Calculated properties

Calculations on MgCdSn₂As₄ (#82) with r2SCAN+rVV10 yield a number of electrons in occupied 4d states per Cd atom of 10, a centroid of the occupied Cd 4d PDOS (E_VBM = 0) of -8.30 eV, a number of electrons in occupied 5s states per Sn atom of 1.3, a centroid of the occupied Sn 5s PDOS (E_VBM = 0) of -7.91 eV, a number of electrons in occupied 5p states per Sn atom of 2.2 and a number of electrons in occupied 4s states per As atom of 1.7. With r²SCAN, we obtain for SrYNi₂Ge₄ (#38) a number of electrons in occupied 4d states per Y atom of 2.1, a mean energy of the filled yttrium 4d states measured from the Fermi level of -2.71 eV, a number of electrons in occupied 3d states per Ni atom of 8.9, a mean energy of the filled nickel 3d states measured from the Fermi level of -2.22 eV, a number of electrons in occupied 4s states per Ge atom of 1.5 and a mean energy of the filled germanium 4s states measured from the Fermi level of -8.91 eV. With r²SCAN, we obtain for CaTaAs2 (R-3m) a number of electrons in occupied 5d states per Ta atom of 3.9, a mean energy of the filled tantalum 5d states measured from the Fermi level of -3.13 eV, a number of electrons in occupied 4s states per As atom of 1.6, a mean energy of the filled arsenic 4s states measured from the Fermi level of -11.38 eV, a number of electrons in occupied 4p states per As atom of 4.1 and a mean energy of the filled arsenic 4p states measured from the Fermi level of -3.35 eV. Calculations on HgCr5Se8 (C2/m) with r²SCAN yield a number of electrons in occupied 5d states per Hg atom of 10, a mean energy of the filled mercury 5d states measured from the Fermi level of -5.03 eV, a number of electrons in occupied 3d states per Cr atom of 4.8, a mean energy of the filled chromium 3d states measured from the Fermi level of -2.15 eV, a number of electrons in occupied 4p states per Se atom of 4.6 and a mean energy of the filled selenium 4p states measured from the Fermi level of -2.92 eV. With r²SCAN, we obtain for Zr₂AuO (#63) a number of electrons in occupied 4d states per Zr atom of 2.9, a mean energy of the filled zirconium 4d states measured from the Fermi level of -2.84 eV, a number of electrons in occupied 5d states per Au atom of 9.5, a mean energy of the filled gold 5d states measured from the Fermi level of -5.33 eV, a number of electrons in occupied 2p states per O atom of 4.8 and a mean energy of the filled oxygen 2p states measured from the Fermi level of -7.40 eV. With r²SCAN, we obtain for Y₄SnAsS₂ (#74) a number of electrons in occupied 4d states per Y atom of 2.0, a number of electrons in occupied 5s states per Sn atom of 1.3, a mean energy of the filled tin 5s states measured from the Fermi level of -7.51 eV, a number of electrons in occupied 5p states per Sn atom of 3.2, a mean energy of the filled tin 5p states measured from the Fermi level of -1.79 eV and a number of electrons in occupied 4s states per As atom of 1.5. With r2SCAN+rVV10, we obtain for C₁₄H₈Cl₂N₂O₂ (#14) a number of electrons in occupied 2p states per N atom of 3.1, a centroid of the occupied N 2p PDOS (E_VBM = 0) of -4.09 eV, a number of electrons in occupied 3p states per Cl atom of 5.1 and a centroid of the occupied Cl 3p PDOS (E_VBM = 0) of -3.05 eV. Calculations on AlCrO₄ (#65) with r2SCAN+U yield a number of electrons in occupied 3p states per Al atom of 0.6, a mean energy of the filled aluminum 3p states measured from the Fermi level of -4.66 eV, a number of electrons in occupied 3d states per Cr atom of 3.9, a mean energy of the filled chromium 3d states measured from the Fermi level of -3.91 eV, a number of electrons in occupied 2p states per O atom of 4.9 and a mean energy of the filled oxygen 2p states measured from the Fermi level of -3.38 eV.